When the dissociation of gas-phase GeF<sub>2</sub>Br⁺ into GeFBr⁺ and F is calculated with ωB97M-V//ωB97X-D3(BJ) (remark: not checked against measurements), the 0 K dissociation energy is 4.22 eV. We ran r2SCAN on r2SCAN+rVV10 geometries on an unsupported (-101) nanosheet comprising 8 cationic layers of m-HfO<sub>2</sub> (P21/c) (double-sided H<sub>2</sub>O adsorption, 2 per side per 35 Å² cell) (remark: not checked against measurements; sensitive to the arrangement of H) and found that its unsigned vacuum potential jump ΔV<sub>vac</sub> between opposite faces is 0.00 eV. We ran r2SCAN+rVV10 on 6-atom nickel cluster on the (110) surface of tungsten (most stable horizontal arrangement) and found that its shortest intracluster Ni–Ni distance is 2.51 Å, its shortest distance to a surface W atom is 2.34 Å, its Σq_Bader over the cluster atoms is -2.00 e, its net spin magnetisation of the cluster by Hirshfeld partitioning is 0.0 μ_B and its cluster/support interaction energy with the isolated cluster kept at its adsorbed geometry (positive for attraction) is 19.55 eV. When an O atom (in C4H8O; bonded to C, and to Si of the surface) of reacted butanal (inserted into a surface Si-Si bond) on Si(100)(2×1) with 0.5 ML OH and 0.5 ML H paired on each dimer, with OH confined to one side of the row (surface coverage 0.85 nm⁻²) is calculated with HSE06 ΔSCF on r2SCAN+rVV10 geometries (remark: not checked against measurements; other products may be lower), the core-level O 1s binding-energy shift (relative to O bonded to C in gaseous butanal) is -2.17 eV. When fcc palladium hydride (r2SCAN-optimized geometry) is calculated with DFT-r2SCAN (remark: the lattice has imaginary phonons at 295 K in one or more functionals), the Fermi velocity averaged over the Fermi surface is 8.34 ×10⁵ m/s. When the first transition state in the aqueous cleavage of the In-O bond of In(OH)2(H2O)-OIn(OH)2(H2O) (a cluster model of In2O3) by oxalic acid (3 further explicit waters, etchant at 1 mol/L, a path on which the metal first binds the new group; at this point: In-O forms) is calculated with ωB97M-V/SMD//B3LYP-D4, the Wiberg bond order between the central In and the leaving O is 0.41, the central In atomic charge (IAO) is 1.64 e, the charge of the departing O atom in the intrinsic atomic orbital basis is -0.89 e and the Wiberg index of the developing In···O bond is 0.09. When the exchange of a solute Mg atom with a neighboring Ru vacancy in Ru (ruthenium metal) [P6<sub>3</sub>/mmc] (migration path of 2.7 Å, initial-to-final site vector (1, 1, 0) in crystal coordinates) is calculated with PBEsol + a wind-force scattering model (remark: the same calculation in r2SCAN missed its lab check; its sign is often wrong in transition metals), the electron-wind parameter K = ρZ_wind for I ∥ jump vector, counted negative when the wind drives the atom along the electron flow is 35 μΩ-cm. We ran ωB97M-V//PBE0-D3(BJ) on the gas-phase reaction InH2(NEt2) → InH + HNEt2 (remark: not checked against measurements) and found that its one-step activation enthalpy at 298 K is 201.9 kJ/mol, its activation Gibbs energy ΔG‡ at 298 K and 1 bar for a single step is 202 kJ/mol, its activation Gibbs energy ΔG‡ at 500 K and 1 bar for a single step is 203 kJ/mol and its activation Gibbs energy ΔG‡ at 700 K and 1 bar for a single step is 204 kJ/mol. We ran ωB97M-V//ωB97X-D3(BJ) on the gas-phase dissociation CoI(CO)3⁺ → Co(CO)3⁺ + I (remark: not checked against measurements; far from the other functionals; a ground state's spin is unsure) and found that its 0 K dissociation energy is 1.05 eV. When the aqueous cleavage of the Ti-N bond of Ti(OOH)(OH)2-NHTi(OH)3 (a cluster model of titanium nitride in peroxide) by HCl (explicit solvation by 3 extra waters, 1 molar etchant in preassociated form, bond from metal to entering group formed first) is calculated with LC-ωPBE-D3(BJ)/SMD//B3LYP-D4 (remark: this method missed its lab check; the change with temperature is unreliable; the metal has fewer neighbors than in many solids, so may react far more easily than its film; the metal may hold too few waters; ωB97M-V's barriers on metals are below measured ones; forms with a further bridge, which can be much lower, were left out), the log10 k (Eyring, per bond, k in s⁻¹, 80 °C, 1 M preassociated etchant) is 6.8. When a Zn atom (bonded to 5 O at 1.93 to 2.45 Å) in amorphous 2:1:1 indium-gallium-zinc oxide (melt-quench model no. 4, without defects) is calculated with DFT-r2SCAN (remark: such values missed their lab check; a learned potential made the glass), the ⁶⁷Zn quadrupole coupling constant (C_Q) is -21.1 MHz and the EFG tensor asymmetry is 0.54. When Ta_Ti substitutional defect at the 180° DW on (100) in tetragonal BaTiO<sub>3</sub> (epitaxially strained to SrTiO<sub>3</sub> (a and b fixed), charge state q = +1, defect at fractional coordinates (0.5, 0.5, 0.5) of the non-polar parent cell, one defect per 65 Å² of wall, planar wall motion) is calculated with PBEsol on r2SCAN+rVV10 geometries (remark: not checked against measurements), the E<sub>b</sub> of the pristine domain wall (same wall area) is 0.307 eV. When the dissociation of Ta(NH<sub>2</sub>)<sub>5</sub>⁺ into Ta(NH<sub>2</sub>)<sub>4</sub>⁺ and NH<sub>2</sub> in the gas phase is calculated with ωB97M-V//ωB97X-D3(BJ) (remark: not checked against measurements), the 0 K dissociation energy is 0.94 eV. When the Σ51 (551)[1-10] symmetric tilt grain boundary in rock-salt MgO is calculated with DFT-r2SCAN (remark: not checked against measurements; a lower structure may exist), the σ<sub>GB</sub> (grain boundary energy) is 1.924 J m⁻² and the excess volume normalized by grain boundary area is 0.32 Å. When Sb on Ru's site in B2 RuAl [Pm-3m] is calculated with DFT-PBEsol (remark: not checked against measurements), the V<sub>rel</sub> is 9.1 Å3, the dE_f/dε for biaxial strain in the (001) plane, tension positive is -130 meV/% and the dE_f/dε (uniaxial stress ∥ [100], tensile ε > 0) is -44 meV/%. We ran transition-state theory on optB88-vdW//r2SCAN+rVV10 on the reaction O-[C4H12NSi]* + MoO2Cl2 → O-MoOCl2(O[C4H12NSi])* at a full inhibitor layer of bis(dimethylamino)dimethylsilane (bound by SiMe2(NMe2)2 + H* → SiC4H12N* + C2H7N; 0.7 per nm²) on methyl-terminated amorphous SiO<sub>2</sub> with residual OH (2.8 Si-CH<sub>3</sub> and 1.4 OH per nm²), a model of SiOCH (1.45 nm² supercell, gas pressure 10 Pa) (remark: not checked against measurements; from a constrained structure, not a true saddle; one patch of a glass that a learned potential made; the product can fall back, so it assumes a further step that takes 1 s; the slab may have a lower form; with estimated vibrations) and found that its log10(net TOF / s⁻¹) at 250 °C, without competing reactions is -11.7, its log10(net TOF / s⁻¹) at 400 °C, without competing reactions is -10.3 and its log10(net TOF / s⁻¹) at 550 °C, without competing reactions is -10.8.